Simulation summary

ScNb2B6 (scandium niobium boride) (P-31m), neutral Sc vacancy defect (Vac_Sc), 54-atom cell, from the pure elements | PET-MAD-S 1.6 (machine-learned potential) | formation energy E_f: 3.9 eV
GaAlNAs (Cm), neutral Al vacancy defect (Vac_Al) (next to 3 N), 36-atom cell, from the pure elements | MACE-MPA-0 (machine-learned potential) (remark: doubtful: it relaxed to a cell whose proportions differ from the given one's by over 8%) | formation energy E_f: 3.7 eV
Ca2PdAu3In2 intermetallic (P3m1), neutral Au vacancy defect (Vac_Au) (next to 3 Au, 4 Ca, 3 In and 1 Pd), 32-atom cell, from the pure elements | WC (remark: doubtful: it includes the strain energy of another functional's geometry) | formation energy E_f: 1.2 eV
Ir7Rh intermetallic (Fm-3m), neutral Ir vacancy defect (Vac_Ir) (next to 12 Ir), 32-atom cell, Rh-rich | PET-MAD-S 1.6 (machine-learned potential) | formation energy E_f: 2.1 eV